Simulation summary

LDA on r2SCAN+rVV10 geometries gives a freestanding (111)-oriented monoclinic ZrO2 (P21/c) thin film with a thickness of 8 cation layers (after adsorption of 4 H2O per 49 Å² on each of the two surfaces) (remark: not checked against measurements) an energy measured from the monoclinic (P21/c) bulk and a reservoir of free H2O at 0 K of -98.7 meV per cation.

r2SCAN+rVV10 predicts that a free-standing HfO2 slab (parent phase: antipolar orthorhombic Pbca, orientation: (211), cation layers: 5) (H2O adsorbed on both surfaces at 8 per 89 Å² each, indexed to lattice parameters 10.0, 5.2 and 5.0 Å) (remark: not checked against measurements) has an energy measured from the monoclinic (P21/c) bulk and a reservoir of free H2O at 0 K of -46.6 meV per cation and an E(parent bulk) − E(monoclinic P21/c bulk) of 24.0 meV per cation.

LDA on r2SCAN+rVV10 geometries gives a Pbcn Hf0.5Zr0.5O2 (001) slab in vacuum (6 cation layers) (5.0 x 5.7 x 5.2 Å reference cell for hkl, interleaved Hf and Zr planes, top and bottom surfaces each with 2 H2O adsorbed per 28 Å² cell) (remark: not checked against measurements) an energy measured from the monoclinic (P21/c) bulk and a reservoir of free H2O at 0 K of 19.7 meV per cation and an E(parent bulk) − E(monoclinic P21/c bulk) of 194.3 meV per cation.